First-principles data

At the SevenNet-l3i5 (machine-learned potential) level, NaLiAgF6 (P-31c) shows a bulk modulus of 28 GPa.
According to MACE-MPA-0 (machine-learned potential), Y2CoPd3 (#166) has a bulk modulus of 110 GPa.